Relaxed structures from a DFT study of a Si vacancy near the interface of SiO2 on 4H-SiC(1-100)

They can include metastable forms and reference structures, such as a clean host or a free molecule. Learned potentials proposed many of the starting structures, and made any amorphous part.

A periodic cell (C160H8O138Si223, charge +2), relaxed in HSE06:
529
Lattice="12.3112 10.0772 0 -12.3112 10.0772 0 -0.1149 0.7693 25.09" pbc="T T T"
C 7.714 7.074 0.144
Si -4.805 15.233 0.13
Si -4.671 5.173 0.194
C -4.531 7.072 0.211
C -7.702 7.188 0.163
H -9.27 10.002 0.185
H 3.008 10.027 0.182
Si 4.526 15.358 0.182
C 1.479 17.254 0.244
Si 1.563 5.272 0.347
C 1.537 7.161 0.294
Si 1.463 15.367 0.315
C 4.473 4.636 0.406
Si -1.524 5.14 0.359
C -1.544 7.032 0.369
Si -1.614 15.216 0.351
C -1.598 17.108 0.361
Si 6.134 7.874 0.939
C -6.457 14.633 1.013
C -3.128 4.549 1.136
Si -9.259 7.745 1.137
Si -6.141 7.755 1.066
C 6.173 9.732 1.138
Si 3.025 12.878 1.124
C -3.255 14.621 1.11
C 6.085 14.68 1.071
Si -0.011 2.634 1.174
Si 3.024 2.642 1.181
Si -3.111 2.708 1.239
C 0.057 4.529 1.181
C 3.207 4.617 1.181
Si -3.086 7.752 1.213
Si -0.042 7.763 1.224
Si 9.184 7.76 1.185
C -9.269 9.615 1.212
C -6.139 9.639 1.169
C -3.112 9.648 1.189
C -0.065 9.635 1.212
C 3.057 9.664 1.214
C 9.186 9.657 1.178
Si -6.236 12.685 1.156
Si -0.027 12.731 1.16
Si -3.145 12.773 1.218
Si 6.111 12.813 1.164
C -0.044 14.613 1.17
C 3.024 14.76 1.191
Si -0.045 17.825 1.186
C -0.08 19.707 1.202
Si 2.899 7.857 1.288
Si -7.713 10.228 2.048
Si 4.614 10.326 2.037
C -7.759 12.125 2.04
C 1.525 12.176 2.036
C 4.555 12.204 2.006
C -1.559 2.08 2.081
C 1.517 2.064 2.065
Si -10.819 10.236 2.062
Si -4.646 10.25 2.098
Si -1.593 10.267 2.107
Si 1.479 10.301 2.076
Si 7.676 10.296 2.094
Si 10.723 10.258 2.102
C -4.691 12.16 2.067
C -1.583 12.163 2.066
C 7.646 12.185 2.076
C 6.094 7.13 2.755
Si -6.198 5.227 2.89
Si -3.122 5.214 2.925
Si 6.053 5.222 2.865
C -6.162 7.12 2.866
C 3.06 7.115 2.941
Si -3.166 15.292 2.9
Si -0.046 15.277 2.946
C -3.124 17.187 2.928
C -0.037 17.175 2.943
C 3.049 17.212 2.926
Si -0.017 5.194 2.961
Si 3.085 5.216 2.982
C -3.099 7.108 2.959
C -0.026 7.096 2.962
Si 3.038 15.328 2.955
Si -1.568 2.7 3.845
Si 1.51 2.691 3.845
C -4.661 4.601 3.806
C -1.572 4.588 3.816
C 1.53 4.586 3.83
C 4.589 4.586 3.838
Si -7.711 7.739 3.798
Si -4.648 7.734 3.822
Si 7.645 7.746 3.773
Si 4.612 7.768 3.789
C -10.816 9.625 3.833
C -7.717 9.625 3.822
C 1.5 9.634 3.831
C 4.594 9.649 3.797
C 7.658 9.629 3.833
Si -7.741 12.763 3.832
Si -4.673 12.784 3.832
Si -1.582 12.785 3.831
Si 1.506 12.793 3.824
Si 4.569 12.8 3.806
Si 7.656 12.793 3.839
C -4.708 14.677 3.77
C -1.611 14.671 3.799
C 1.498 14.677 3.839
C 4.583 14.684 3.809
Si -1.576 17.807 3.831
Si 1.505 17.813 3.831
Si -1.573 7.734 3.856
Si 1.485 7.752 3.862
C -4.643 9.623 3.851
C -1.576 9.623 3.858
C 10.729 9.619 3.852
Si -0.038 0.177 4.73
C -0.033 2.077 4.717
Si -9.268 10.247 4.713
Si -6.187 10.254 4.72
Si -3.113 10.262 4.74
Si -0.04 10.268 4.734
Si 3.048 10.271 4.709
Si 6.125 10.274 4.712
Si 9.199 10.259 4.734
C -9.27 12.147 4.712
C -6.2 12.149 4.698
C -3.123 12.161 4.708
C -0.039 12.162 4.703
C 3.04 12.162 4.696
C 6.111 12.163 4.687
C 9.2 12.156 4.717
Si -4.652 5.228 5.592
Si -1.573 5.224 5.602
Si 1.511 5.221 5.625
Si 4.587 5.226 5.609
C -7.718 7.12 5.579
C -4.645 7.119 5.593
C -1.566 7.115 5.616
C 1.512 7.116 5.616
C 4.598 7.125 5.561
C 7.645 7.121 5.552
Si -4.672 15.306 5.573
Si -1.59 15.303 5.586
Si 1.495 15.303 5.618
Si 4.583 15.304 5.591
C -1.578 17.192 5.598
C 1.503 17.195 5.609
Si -0.04 2.703 6.493
C -3.106 4.595 6.479
C -0.04 4.594 6.492
C 3.05 4.593 6.5
Si -6.182 7.742 6.48
Si -3.109 7.744 6.498
Si -0.039 7.744 6.515
Si 3.06 7.746 6.489
Si 6.131 7.75 6.47
C -9.271 9.626 6.484
C -6.183 9.63 6.484
C -3.102 9.633 6.502
C -0.034 9.63 6.497
C 3.045 9.632 6.475
C 6.127 9.635 6.473
C 9.204 9.631 6.495
Si -9.273 12.776 6.487
Si -6.19 12.778 6.469
Si -3.112 12.785 6.489
Si -0.045 12.787 6.482
Si 3.036 12.785 6.473
Si 6.121 12.784 6.461
Si 9.206 12.783 6.495
C -6.195 14.667 6.466
C -3.125 14.675 6.462
C -0.057 14.674 6.485
C 3.044 14.673 6.49
C 6.118 14.67 6.462
Si -3.117 17.821 6.475
Si -0.041 17.816 6.501
Si 3.051 17.814 6.488
C -0.038 19.704 6.497
C -7.727 12.152 7.327
C -4.652 12.156 7.349
C 1.489 12.158 7.348
C 4.583 12.156 7.319
C 7.66 12.158 7.347
C -1.566 2.087 7.394
C 1.491 2.077 7.359
Si -10.812 10.258 7.38
Si -7.727 10.256 7.359
Si -4.644 10.263 7.375
Si -1.566 10.268 7.399
Si 1.502 10.265 7.377
Si 4.587 10.264 7.355
Si 7.668 10.266 7.371
Si 10.744 10.264 7.397
C -1.57 12.167 7.386
C -6.171 7.116 8.242
C 6.141 7.117 8.232
Si -6.191 15.302 8.236
Si 6.118 15.302 8.233
C -3.112 17.199 8.249
Si -3.104 5.229 8.263
Si -0.051 5.225 8.285
Si 3.05 5.222 8.291
C -3.103 7.121 8.266
C -0.04 7.118 8.287
C 3.061 7.117 8.265
Si -3.112 15.306 8.252
Si -0.06 15.303 8.275
Si 3.047 15.3 8.281
C -0.047 17.195 8.28
C 3.055 17.193 8.268
Si 1.482 2.696 9.131
C -4.658 4.595 9.088
C 1.485 4.587 9.149
Si -7.694 7.73 9.142
Si 4.622 7.734 9.14
Si 7.671 7.75 9.146
C -7.719 9.614 9.118
C -4.633 9.633 9.14
C 1.499 9.629 9.149
C 4.594 9.617 9.113
C 7.678 9.634 9.136
Si -7.722 12.781 9.082
Si -4.651 12.785 9.121
Si 1.48 12.775 9.122
Si 4.588 12.783 9.075
Si 7.66 12.786 9.118
C -4.659 14.672 9.088
C 1.48 14.665 9.138
Si -1.563 2.712 9.187
C -1.585 4.605 9.206
C 4.606 4.594 9.162
Si -4.64 7.748 9.151
Si -1.585 7.749 9.186
Si 1.511 7.744 9.155
C -10.817 9.628 9.153
C -1.557 9.638 9.171
C 10.751 9.637 9.17
Si -1.565 12.791 9.181
C -1.593 14.683 9.196
C 4.603 14.671 9.159
Si -1.59 17.825 9.176
Si 1.505 17.819 9.151
C -9.263 12.123 9.906
C 3.047 12.124 9.899
C 6.105 12.148 9.946
Si -9.256 10.225 10.007
Si 3.058 10.228 10.003
Si -6.186 10.264 9.99
Si -3.097 10.274 10.044
Si 6.126 10.266 9.987
Si 9.214 10.275 10.044
C -6.205 12.147 9.951
C -3.119 12.157 10.011
C 9.192 12.157 10.012
C -0.02 2.097 10.105
Si -0.026 10.271 10.083
C -0.02 12.174 10.098
Si -0.029 20.346 10.086
Si -4.666 5.235 10.836
Si -4.665 15.312 10.836
Si 1.478 5.235 10.92
C -7.649 7.113 10.923
C -4.633 7.134 10.929
C 1.517 7.126 10.927
C 4.667 7.114 10.921
C 7.678 7.135 10.925
Si 1.475 15.312 10.909
C 1.511 17.202 10.923
Si 4.648 5.221 10.976
Si -1.596 5.257 11.018
C -1.603 7.151 10.987
Si -1.6 15.334 11.008
Si 4.644 15.297 10.973
C -1.608 17.228 10.98
Si -9.278 12.776 11.606
Si 3.031 12.776 11.599
C 3.033 4.588 11.733
C 6.137 9.681 11.749
Si -6.246 12.753 11.705
Si 6.064 12.755 11.7
C 3.028 14.664 11.727
C -3.194 4.565 11.772
Si 3.111 7.698 11.767
Si -6.139 7.806 11.826
Si -0.033 7.761 11.806
Si 6.176 7.808 11.826
C -9.24 9.568 11.784
C 3.075 9.569 11.78
C -6.175 9.679 11.752
C -3.091 9.697 11.829
C 9.221 9.698 11.831
Si -3.104 12.762 11.784
Si 9.206 12.764 11.785
C -6.105 14.627 11.842
C -3.194 14.641 11.769
C 6.204 14.627 11.84
Si -0.038 17.838 11.802
Si 3.105 17.773 11.765
Si -0.016 2.752 11.924
C -0.049 4.649 11.928
Si -3.141 7.821 11.867
C -0.019 9.625 11.877
Si -0.016 12.828 11.917
C -0.052 14.724 11.914
Si -3.141 17.9 11.867
C -0.022 19.703 11.882
C 1.612 2.051 12.647
Si -7.722 10.28 12.641
Si 4.591 10.283 12.637
C 1.613 12.126 12.645
C -7.799 12.17 12.58
C -4.709 12.201 12.624
C 4.512 12.171 12.572
C 7.6 12.202 12.621
C -1.58 2.089 12.707
Si -10.742 10.221 12.687
Si 1.572 10.219 12.683
Si -4.665 10.334 12.662
Si 7.646 10.337 12.66
C -1.579 12.164 12.703
Si -1.549 10.293 12.786
Si 10.761 10.295 12.795
O -3.618 4.943 13.123
O -3.616 15.024 13.119
O 3.287 6.928 13.218
O 3.274 17.001 13.214
O -0.081 7.1 13.304
O -0.09 17.174 13.298
Si 2.993 5.338 13.438
Si 2.98 15.412 13.432
O -5.927 7.508 13.451
O 6.388 7.513 13.452
O -3.343 7.568 13.495
Si -5.154 14.527 13.504
Si 7.152 14.525 13.504
O -3.342 17.65 13.496
Si 0.084 5.508 13.62
Si 0.072 15.581 13.604
H -1.65 2.482 13.73
H -1.647 12.556 13.727
O 2.12 2.532 13.924
O 2.123 12.603 13.922
O -4.996 12.916 13.86
O 7.31 12.914 13.857
H -7.682 9.827 14.046
H 4.63 9.831 14.042
Si -8.551 12.86 14.114
Si 3.762 12.86 14.107
O 1.57 5.256 14.18
O -10.569 9.716 14.214
O -4.703 9.729 14.174
O 1.748 9.696 14.206
O 7.608 9.735 14.174
O 1.556 15.325 14.171
O 4.004 4.406 14.309
Si -4.655 8.103 14.324
Si 7.659 8.11 14.328
O 3.996 14.484 14.302
O -1.481 9.831 14.357
O 10.832 9.851 14.373
O -5.677 5.126 14.835
O -0.891 5.096 14.838
O -5.667 15.209 14.836
O -0.922 15.157 14.8
O -8.123 12.17 15.482
O 4.208 12.174 15.472
Si 1.779 9.001 15.662
O 2.812 17.822 15.743
Si 1.781 19.081 15.663
O 2.801 7.735 15.778
O -4.647 7.83 15.916
O 7.668 7.848 15.924
Si -1.113 9.419 15.886
Si -1.106 19.511 15.901
O 0.252 8.538 15.958
O 0.252 18.619 15.959
Si -0.923 4.693 16.404
Si -0.957 14.764 16.368
Si -6.181 15.242 16.363
Si 6.134 15.245 16.367
O -1.235 3.109 16.489
O -7.204 6.419 16.464
O 5.097 6.412 16.458
O -1.286 13.183 16.468
O -2.339 8.677 16.599
O -2.342 18.785 16.616
O -10 10.1 16.745
O 2.311 10.111 16.728
Si -8.301 7.531 16.827
Si 4.019 7.533 16.842
O -0.791 10.704 16.789
O 11.545 10.708 16.819
Si -8.079 12.919 16.915
Si 4.221 12.93 16.903
O -6.784 13.857 16.935
O 5.508 13.875 16.949
O 3.011 3.878 17.138
O -2.13 5.46 17.132
O -7.661 9.027 17.085
O 4.651 9.035 17.083
O 2.974 13.936 17.096
O 0.472 15.007 17.127
O -2.155 15.545 17.098
O 0.5 4.935 17.185
O -4.836 5.252 17.215
Si -3.79 8.353 17.227
Si 8.521 8.368 17.241
O -4.857 15.355 17.229
Si -0.552 2.042 17.492
Si -0.602 12.115 17.468
O 1 2.426 17.724
Si -8.69 10.152 17.709
Si 3.619 10.168 17.692
O 0.947 12.505 17.708
Si 1.549 14.004 17.829
Si 1.586 3.928 17.869
O -8.094 11.647 17.921
O 4.214 11.658 17.91
Si -3.488 5.535 18.004
O -4.508 9.637 17.965
O 7.792 9.642 17.994
Si -3.494 15.62 17.996
O 3.28 17.19 18.217
O -3.633 7.141 18.326
O 3.343 7.119 18.263
O -3.626 17.226 18.333
O -1.257 12.206 18.936
O -1.182 2.167 18.969
O -3.423 14.449 19.137
O -3.418 4.382 19.161
O -9.088 9.605 19.184
O 3.212 9.632 19.17
O 1.866 4.313 19.423
O 1.818 14.406 19.37
Si -8.95 8.028 19.55
Si -4.276 10.198 19.498
Si 8.047 10.227 19.516
Si 3.367 8.071 19.569
O -2.706 9.777 19.648
O 9.618 9.822 19.641
O -4.405 11.859 19.773
O 7.926 11.882 19.807
O -7.477 7.776 20.155
O 4.803 7.87 20.27
Si -3.748 13.327 20.29
Si 8.594 13.346 20.326
O -0.58 18.271 20.342
O 2.106 7.674 20.471
O -0.593 8.163 20.453
O -5.284 9.319 20.475
O 7.045 9.352 20.517
Si -1.025 12.254 20.533
O 2.113 17.711 20.472
Si -0.975 2.189 20.569
Si -1.606 19.474 20.75
Si -1.631 9.39 20.78
Si 1.283 4.337 20.92
Si 1.215 14.427 20.863
O 0.199 13.18 21.022
O 0.417 15.835 21.046
O -2.355 2.839 21.101
O 0.265 3.096 21.099
O 0.503 5.749 21.134
Si 0.67 7.364 21.111
Si -6.187 8.073 21.068
Si 6.141 8.122 21.12
O -0.777 10.741 21.076
O 11.552 10.744 21.089
O -2.405 12.889 21.087
Si 0.64 17.441 21.057
O -5.356 6.687 21.256
O 6.92 6.703 21.253
O -4.546 14.26 21.403
O 7.814 14.264 21.455
O 9.708 8.95 21.939
O 2.438 14.228 21.948
O 2.549 4.152 22.015
O -2.63 8.998 21.982
Si -4.529 15.716 22.133
Si -4.497 5.653 22.172
O -3.058 6.432 22.381
O -3.089 16.477 22.36
O -6.808 8.344 22.535
O 0.759 7.896 22.63
O 5.582 8.384 22.637
O 0.63 17.98 22.572
Si -2.928 7.897 23.085
O -9.371 8.961 23.135
Si -2.916 17.945 23.052
O 3.08 8.916 23.364
Si 2.74 14.588 23.492
Si 2.768 4.422 23.583
Si -7.832 8.915 23.615
Si 1.409 18.863 23.649
O -4.988 5.479 23.725
Si 1.49 8.797 23.711
Si 4.643 9.077 23.715
O -11.527 10.304 23.705
O 0.834 10.293 23.746
O -7.346 10.482 23.749
O 5.004 10.66 23.695
O -5.067 15.528 23.672
O 4.087 15.497 23.769
O 1.589 5.465 23.926
O 8.021 8.226 23.9
O -4.289 8.252 23.939
O -1.795 10.932 23.919
O 10.51 10.949 23.906
O -4.658 10.97 23.877
O 7.67 11.018 23.863
O 1.45 15.489 23.915
H -1.573 5.488 24.041
H -1.67 15.557 24.036
O -1.657 18.173 24.05
O -1.639 8.108 24.061
O 4.228 5.216 24.195
Si 6.217 11.315 24.55
Si -0.314 1.031 24.577
O 2.812 3.168 24.621
Si -0.308 11.108 24.582
Si -6.136 11.164 24.559
Si -3.23 11.273 24.61
Si 9.094 11.302 24.611
O 2.859 13.342 24.574
O -0.072 2.651 24.785
O -0.081 12.721 24.78
O -6.378 12.776 24.755
O -3.234 12.894 24.814
O 6.005 12.905 24.751
O 9.109 12.918 24.829
